We ran HSE06 on fcc Ru (remark: doubtful: it includes the strain energy of another functional's geometry) and found that its energy relative to hcp is 122.6 meV/atom.